m-HfO2, (La_{Hf} + Va_{O}) complex, charge 0, spin 1/2, on the O site with 3 Hf at a mean 2.08 Å, about C1 symmetry, nucleus: O with 3 Hf at 2.08 to 2.13 Å and 1 La at 3.13 Å, 2.13 Å from the atom with the most spin by HSE06 → ¹⁷O Fermi contact term -7.94 MHz, b(¹⁷O) in A∥ = a + 2b -2.16 MHz, nuclear quadrupole coupling constant of ¹⁷O -1.11 MHz, asymmetry parameter of the electric-field-gradient (EFG) tensor 0.78, site spin magnetisation (Voronoi-cell integration) 0.036 electrons, atomic s spin population ρs (PAW sphere) 0.001 electrons
gaseous SnH2Et⁻, singlet, anion of: ethyldihydridotin by ωB97X-D3(BJ) → ZPE 2.054 eV
reaction Mo(N(CH3)2)4(g) + 0.3429 CH3CH2I(g) + 4/5 H2(g) → Mo(s) + 24/7 HN(CH3)2(g) + 0.3429 CH2CHI(g) + 2/7 C2H6(g) + 4/7 HCN(g) by optB88-vdW//rev-vdW-DF2 (remark: this method missed its lab check, putting depositions too far uphill) → electronic reaction energy ΔEr 0.14 eV, Gibbs free energy change at 200 °C for gaseous reactants and products each at 1 bar -1.73 eV, Gibbs free energy change at 300 °C for gaseous reactants and products each at 1 bar -2.13 eV, Gibbs free energy change at 400 °C for gaseous reactants and products each at 1 bar -2.52 eV
O adatom overlayer on Ir(111), 1.03 nm² cell by r2SCAN+rVV10//rev-vdW-DF2 → adlayer formation energy per adsorbate at 13.6/nm², with gas-phase O2 as the reference state -1.42 eV